Within r2SCAN+rVV10, from the Fermi surface, YCuAs2 in P4/nmm is found to have a ⟨ħω_p⟩ of 5.46 eV. SrCaPd10H in Cmmm was studied in r2SCAN+rVV10, from the Fermi surface, where its ⟨ħω_p⟩ equals 3.72 eV. Ti4Pd3Si4 in Pm was studied in r2SCAN, from the Fermi surface, where its ⟨ħω_p⟩ equals 1.24 eV. Within r2SCAN+rVV10, from the Fermi surface, Li3Y2IrI4 in R-3m is found to have a ⟨ħω_p⟩ of 1.16 eV. Within r2SCAN+rVV10, from the Fermi surface, CaAuZn in Pnma is found to have a ⟨ħω_p⟩ of 4.97 eV. Li6GeSi in P21/m was studied in r2SCAN+rVV10, from the Fermi surface, where its ⟨ħω_p⟩ equals 2.85 eV. Nb13Pt3 in Fm-3 was studied in r2SCAN, from the Fermi surface, where its ⟨ħω_p⟩ equals 2.52 eV. Within r2SCAN+rVV10, from the Fermi surface, CsPdH4 in P4/mmm is found to have a ⟨ħω_p⟩ of 4.86 eV. Within PBE, from the Fermi surface, Mg6NiGa2 in P-62m is found to have a ⟨ħω_p⟩ of 5.23 eV. LuIrH in P4/mmm was studied in r2SCAN+rVV10, from the Fermi surface, where its ⟨ħω_p⟩ equals 5.51 eV. Within r2SCAN, from the Fermi surface, LiNi3N in Pm-3m is found to have a ⟨ħω_p⟩ of 3.13 eV. Zr3Te4 in P63/m was studied in r2SCAN+rVV10, from the Fermi surface, where its ⟨ħω_p⟩ equals 1.70 eV. Within r2SCAN, from the Fermi surface, Li2CdSb in Fm-3m is found to have a ⟨ħω_p⟩ of 6.44 eV. Within r2SCAN, from the Fermi surface, Th2Al2C3 in Pnnm is found to have a ⟨ħω_p⟩ of 0.48 eV. Within PBE, from the Fermi surface, YCu4Zn in P-6m2 is found to have a ⟨ħω_p⟩ of 5.75 eV. Within r2SCAN, from the Fermi surface, PdSbAs in P2_13 is found to have a ⟨ħω_p⟩ of 2.51 eV.